First-principles data

harmonic transition-state theory on RPBE//rev-vdW-DF2 run on the reaction Ru(cymene)(chd)* → Ru(cyclo[CH2CHCHCHCHCH])(cymene)* + H* on Ru(10-15) precovered with 11.8 H per nm², 1.69 nm² cell, chd: 1,3-cyclohexadiene, cymene: p-cymene (remark: an adsorbate's ring lies on the surface, and has nearly left its metal; an adsorbed state may be short-lived; it may split as it lands; no saddle, as the path falls straight to the products; may be too fast, as any rise to the separated fragments isn't counted; the reactant is unbound in this method, so this means little) finished: lg(k_fwd/s⁻¹) at 200 °C = 11.6, lg(k_fwd/s⁻¹) at 300 °C = 11.8, lg(k_fwd/s⁻¹) at 400 °C = 11.9
r2SCAN ΔSCF on r2SCAN+rVV10 geometries run on fluorine-terminated m-HfO2(001) with a bridging F density of 7.6 nm⁻², F atom (bonded to Hf of the surface) of reacted MoF6 (split into F5Mo (on Hf and O) and F (on Hf)), θ = 0.95 nm⁻² (remark: its lab check passed, but had no case like this; one of several forms of this termination; the surface is metastable, as it has a lower form; other products may be lower) finished: F 1s binding energy (referenced to the vacuum level of the adsorbate-free surface, calibrated to one measured line) = 689.92 eV
HSE06 on r2SCAN geometries run on indium zinc oxide (amorphous, 5 In per 1 Zn), O atom (neighbours In at 2.14 Å (which has 6 O), In at 2.19 Å (6 O), In at 2.21 Å (6 O), In at 2.24 Å (4 O); 2.81 Å from the defect) at an O vacancy with one H 2.5 Å away (charge 0; as H on metal; the missing O was bonded to 3 In and 1 Zn; the metals nearest to the vacant site are In at 2.0 Å, In at 2.4 Å, In at 2.5 Å, In at 2.5 Å and Zn at 3.7 Å) (remark: not checked against measurements; a learned potential made the glass; it may ionize in a larger cell; this form is never the stable one in HSE06) finished: ¹⁷O a_iso = -68.1 MHz, principal value of A(¹⁷O) with the smallest magnitude = -57.2 MHz, intermediate-magnitude principal component of the oxygen-17 hyperfine interaction = -57.6 MHz, principal value of A(¹⁷O) with the largest magnitude = -89.6 MHz
PBEsol on rescaled r2SCAN geometries run on CuAl2 (I4/mcm), free-standing 0.75 nm thick (101) film, 12 atomic layers, both faces Al-terminated and cut 0.34 Å above the next Cu layer, with 4.3 F atoms/nm² adsorbed in an ordered layer on the top face finished: density of states at the Fermi energy per conductor atom = 0.484 states/(eV atom)
RPBE//rev-vdW-DF2 run on SiCl2SiCl3–Cl bond-breaking step Si2Cl6* → SiCl2SiCl3* + Cl* on Si-terminated TaSi2(10-12) with 6.5 CH3O nm⁻² preadsorbed, slab area 1.53 × 10⁻¹⁴ cm² per cell (remark: the surface itself rearranges; the barrier may be too low, as DFT didn't follow the whole path) finished: transition-state level on the energy profile, with the gas-phase reactant as zero = 2.10 eV
detailed balance with unit sticking on optB88-vdW//rev-vdW-DF2 run on cyclo[CH(SiCl3)CHCHCHCH] adsorbed on the mixed Mo/Si termination of tetragonal-phase MoSi2(110) (remark: the same calculation in rev-vdW-DF2 missed its lab check on binding energies; some starts fell apart, so it may be short-lived) finished: log10 k_des(200 °C) in s⁻¹ = 1.1, log10 k_des(300 °C) in s⁻¹ = 4.3, log10 k_des(400 °C) in s⁻¹ = 6.5
r2SCAN+rVV10 run on antipolar o-HfO2 (Pbca) with 6.25% In cation substitution compensated by 1.56% vacancies on the O sublattice, coherent with the (001) plane of the polar phase at 0% biaxial strain, in its own most stable orientation, one SQS supercell (Hf30In2O63) (remark: not checked against measurements) finished: energy relative to the polar orthorhombic Pca2_1 film = -15.2 meV per formula unit
HSE run on rock-salt MgO, Li–Na defect pair (Li_Mg–Na_Mg), charge -1, spin 1/2, about Cs symmetry, nucleus: O with 6 Mg at 2.11 to 2.17 Å, 2.7 Å from the atom with the most spin (remark: HSE06, which gave the structure, may spread the hole too far) finished: principal component of A(¹⁷O) with the smallest absolute value = 6.92 MHz, ¹⁷O HFC principal value Aii (second largest in magnitude) = 6.96 MHz, principal component of A(¹⁷O) with the largest absolute value = -63.9 MHz, core-polarization contribution to the ¹⁷O isotropic hyperfine coupling constant = 20.0 MHz
transition-state theory on ωB97M-V//r2SCAN+rVV10 run on bare TiO2(101) (anatase), reaction MoO2Cl2 → MoO2Cl* + Cl* (dissociative adsorption), slab model with a 1.16 nm² lateral cell (remark: r2SCAN+rVV10 missed its lab check on barriers; a lower path may exist) finished: log k (base 10, s⁻¹) referenced to the adsorbed state, T = 100 °C = 10.3, log k (base 10, s⁻¹) referenced to the adsorbed state, T = 200 °C = 10.8, log k (base 10, s⁻¹) referenced to the adsorbed state, T = 300 °C = 11.1, log k (base 10, s⁻¹) referenced to the adsorbed state, T = 400 °C = 11.3
r2SCAN+rVV10 run on otherwise H-terminated Si(001)-2×1, band of the rock of SiH2 bonded to Cl and Sn (one mode per cell) at the reacting site after the step SiH2Cl2(g) → SiH2Cl* + Cl* (at the two atoms of one dimer (bare Si and bare Sn)), computational cell 2.4 nm² in area (remark: not checked against measurements; the product may have lower forms) finished: IR intensity per cell with the field normal to the surface = 0.1 km/mol
HSE06 ΔSCF run on o-phase Hf0.5Zr0.5O2(100) on an amorphous SiO2 layer, added Cl atom (bonded to 1 Zr at 2.42 Å and 2 Hf at 2.52 to 2.82 Å; 0.6 Å into the orthorhombic Hf0.5Zr0.5O2 from the interface) at an O vacancy with added Cl (charge 0; spin moment 1 μB; 0.6 Å into the orthorhombic Hf0.5Zr0.5O2 from the interface) in a stack (remark: atoms' shifts narrowly missed their lab check; one small model of the interface; the alloy is an ordered stand-in; the mean of any spin-split line) finished: core-level Cl 2p3/2 binding energy (from the valence band maximum of orthorhombic Hf0.5Zr0.5O2, calibrated to one measured line) = 196.17 eV
HSE run on Ge4Se3S (P-1), Co on Ge's site, an ordered alloy, on the 2i site with 1 S + 2 Se neighbours at a mean 2.53 Å (remark: this method missed its lab check on levels) finished: ZPL energy for hole capture by the -1 charge state = 0.97 eV, dFC (hole capture, initial charge state -1) = 0.32 eV, avg. phonon energy (h⁺ capture at q = -1) = 16 meV, lower bound on the Huang–Rhys factor S for hole capture in charge state -1 = 19.6, classical NMP hole-capture barrier (initial charge state -1) = 0.32 eV, PL peak position for radiative hole capture by the -1 charge state = 0.65 eV
r2SCAN on HSE06 geometries run on wurtzite AlN (P63mc), Ca substituting for Al (Ca_Al), charge +1, spin 1, about Cs symmetry, nucleus: Al with 4 N at 1.87 to 1.90 Å, 4.54 Å from the atom with the most spin, mean of 2 alike (remark: the isotropic part lacks core polarization) finished: isotropic ²⁷Al HFCC = 1.31 MHz, ²⁷Al dipolar hyperfine coupling b (A∥ = a_iso + 2b) = 0.85 MHz
r2SCAN+rVV10 run on diamond(100)-(2×1), with one H on each dimer atom, etch step (*C)2(*CH)CH + H2O(g) → (*C)2CH(OH) + *CH2 (H2O breaking the C-C dimer bond), simulation box with 1.01 nm² in-plane area (remark: the saddle may be that of another motion) finished: barrier ZPE correction (referenced to the adsorbed initial state) = -0.11 eV, transition-state ZPVE relative to that of the separated reactants = -0.09 eV
GGA-PBEsol run on Co (Fm-3m), in shear on (111) along [1-10], other stresses relaxed (remark: this method missed its lab check) finished: theoretical strength in shear τth (first local maximum of the Cauchy stress) = 7.36 GPa, normalized ideal shear strength τ_max/G = 0.081
rev-vdW-DF2 run on β-phase Si3N4 (0001) surface with areal densities of 6.0 NH2/nm² and 6.0 NH/nm², band of the wag of NH2 bonded to Hf and Si (the lower in wavenumber of 2 such; one mode per cell) at the reacting site after the step N-HfCl2(NH2)* + NH3 → N-HfCl(NH2)2* + HCl (earlier: HfCl4 binds at N-H and loses Cl as HCl, then NH3 replaces the grafted group's Cl with NH2, releasing HCl), computational cell 1.5 nm² in area (remark: such values missed their lab check in r2SCAN+rVV10; the product may have lower forms) finished: ω_harm = 822 1/cm
RPBE run on H diffusion along the coherent interface of Rh(111) with Ru(0001), matched at 1:1 surface cells, rotated by 0°, Ru strained by -0.6% and -0.6% (remark: the same calculation in r2SCAN missed its lab check; an idealized interface) finished: Q along [-101] (formation + migration) = 0.34 eV, Q along [1-21] (formation + migration) = 0.34 eV, activation energy in the easiest direction minus the bulk value = -0.03 eV, Qgb − Qv + E_seg (minimum over directions, E_seg < 0 for segregation) = -0.08 eV
HSE run on HfZrO4 (Pc), La on Hf's site next to Ti on Hf's site, polar orthorhombic phase, Hf and Zr in alternate (001) planes, charge 0, spin 1/2, about C1 symmetry, nucleus: O with 2 Hf at 2.05 to 2.13 Å and 1 Zr at 2.18 Å, 2.68 Å from the atom with the most spin (remark: a lower, rearranged state exists) finished: principal component of A(¹⁷O) with the smallest absolute value = -0.10 MHz, ¹⁷O HFC principal value Aii (second largest in magnitude) = -0.29 MHz, principal component of A(¹⁷O) with the largest absolute value = -20.1 MHz, core-polarization contribution to the ¹⁷O isotropic hyperfine coupling constant = 5.49 MHz
RPBE run on Y-doped Σ3(110) twist grain boundary in bcc molybdenum, area per solute atom of 0.84 nm² (remark: the same calculation in r2SCAN missed its lab check) finished: segregation energy at the preferred site with respect to the substitutional position in bulk Mo (negative = exothermic) = -0.06 eV
r²SCAN run on indium gallium oxide (amorphous, 1 In per 1 Ga), In atom (bonded to 6 O at 2.13 to 2.29 Å), pristine, quenched model 8 (remark: such values missed their lab check, which had only other elements; a learned potential made the glass) finished: C_Q(¹¹⁵In) = 148 MHz, EFG asymmetry parameter η = 0.64
HSE06 on r2SCAN geometries run on amorphous phase of In-Ga-Zn-O with 2:3:1 cation stoichiometry, O atom (bonded to 3 Ga; 3.34 Å from the defect) at interstitial H (charge -1; as H on metal; nearest metals Ga at 1.6 Å, In at 1.9 Å, Ga at 2.9 Å, In at 3.3 Å and Ga at 3.4 Å) (remark: such values missed their lab check; a learned potential made the glass; usually not the lowest form at this charge; includes a lasting rearrangement of the glass) finished: ¹⁷O C_Q = 6.61 MHz
RPBE//rev-vdW-DF2 run on cyclo[CCHCHCHCHCH]* → CHCHCHCHCCH* on W(110) finished: activation energy from the adsorbed reactant = 0.73 eV
r2SCAN+rVV10//rev-vdW-DF2 run on CC(O)CHC(O)O* → OC(O)CHCO* + C* on Rh(100) (remark: the same calculation in rev-vdW-DF2 missed its lab check) finished: activation energy from the adsorbed reactant = 0.91 eV
HSE run on m-ZrO2, Cl–Nb defect pair (Cl_O–Nb_Zr), charge -1, spin 1/2, on the O site with 3 Zr at a mean 2.09 Å, about C1 symmetry, nucleus: Zr with 6 O at 2.03 to 2.26 Å and 1 Cl at 2.61 Å, 3.62 Å from the atom with the most spin (remark: hardly checked against measurements for such a metal; the isotropic part is numerically unsure by about 3 MHz; the isotropic part lacks core polarization) finished: isotropic hyperfine parameter a for zirconium-91 = -11.3 MHz
HSE run on C on O's site with added H near the interface of amorphous HfO2 on amorphous InGaZnO4, 1.0 Å into the amorphous InGaZnO4 from interface 2 (remark: one site in one model) finished: total spin moment in charge state +3 = 0.00 Bohr magnetons
RPBE//r2SCAN+rVV10 run on fluorinated α-Al2O3(0001), with 10.2 F per nm², reaction AlBr* + F* + SiBr4(g) → AlBr2* + SiFBr3(g) at a top Al atom (originally bonded to 3 F and 3 O), in a rebuilt form of the surface, 1.37 nm² cell (remark: not checked against measurements; the surface has many rebuilt forms, and lower ones may exist) finished: ΔE of ligand uptake = 0.08 eV
HSE06 + a hydrogenic model with r2SCAN's band mass run on rhombohedral Bi2Se3 (R-3m), interstitial Al (remark: a lower state may be missing; spin-orbit coupling matters here, and is left out; this method missed its lab check) finished: trap level Et − Ev (2+/3+) = 0.83 eV, trap depth Ec − Et (2+/3+) = 0.01 eV, trap level Et − Ev (1+/2+) = 0.84 eV, trap depth Ec − Et (1+/2+) = 0.00 eV, trap level Et − Ev (0/1+) = 0.84 eV, trap depth Ec − Et (0/1+) = 0.00 eV
r²SCAN run on orthorhombic RhSi (rhodium silicide) (Pnma), vacancy-mediated Zn diffusion, Si-substitutional, in a pair with V_Si, axes chosen so that c > a > b finished: Bader charge on Zn in the most stable configuration = 0.40 e, magnetic moment of Zn in the lowest-energy state = 0 Bohr magnetons, defect-induced volume change upon relaxation, lowest-energy state = -1.6 Å^3, d_min(Zn-Rh) in the lowest-energy configuration = 2.51 angstrom, d_min(Zn-Si) in the lowest-energy configuration = 2.58 angstrom
HSE run on CuAu-type InGaAs2, Re substituting for Ga (Re_Ga), M_tot = 1 μ_B at q = +1, M_tot = 0 μ_B at q = 0 (remark: such values missed their lab check) finished: Franck–Condon shift dFC in charge state +1, from the geometry of charge state 0 = 0.07 eV, Huang–Rhys S of the final charge state +1 after a vertical transition at the geometry of charge state 0 = 3.6, effective phonon frequency ħΩ for charge state +1 in the +1/0 configuration coordinate diagram = 18 meV, Franck–Condon shift dFC in charge state 0, from the geometry of charge state +1 = 0.07 eV, Huang–Rhys S of the final charge state 0 after a vertical transition at the geometry of charge state +1 = 3.5, effective phonon frequency ħΩ for charge state 0 in the +1/0 configuration coordinate diagram = 19 meV
r2SCAN on HSE06 geometries run on Si2N2O (Cmc21), Al on Si's site next to B on Si's site, charge 0, spin 1, about C1 symmetry, nucleus: Si with 1 O at 1.60 Å and 3 N at 1.70 to 1.81 Å, 4.29 Å from the atom with the most spin finished: ∫(ρ↑ − ρ↓) dV over the atom's Voronoi cell = -0.004 electrons
PBEsol on HSE06 geometries run on hafnon (HfSiO4), Sc substituting for Hf (Sc_Hf), charge +1, spin 1, about C1 symmetry, nucleus: Si with 4 O at 1.60 to 1.67 Å, 3.28 Å from the atom with the most spin (remark: a lower, rearranged state exists; the isotropic part lacks core polarization) finished: ²⁹Si isotropic hyperfine coupling constant = 10.7 MHz, anisotropic ²⁹Si hyperfine constant b (A∥ = a + 2b) = -0.25 MHz
HSE run on O interstitial near the interface between HfO2/SiO2 and Si0.75Ge0.25(001) strained to Si, 0.9 Å from the upper (001) face of Si0.75Ge0.25, interface 1, into amorphous SiO2, bonded to 2 Si (charge 0) or 2 Si (charge -2) (remark: one site in one model; one charge is only metastable; its rebonding leaves an atom further out short of a bond; the defect moves or rebonds away from this site; not converged with the cell's size; its depth differs with its charge; this method missed its lab check; includes rebonding) finished: defect transition level above the valence band of Si0.75Ge0.25 for charge -1 → -2, without lattice relaxation after the transition = 1.35 eV, reorganization energy in the final charge state, q = -1 → -2 = 2.88 eV, mass-weighted atomic displacement on charge capture or emission, ΔQ (-1/-2) = 24.5 amu^½ Å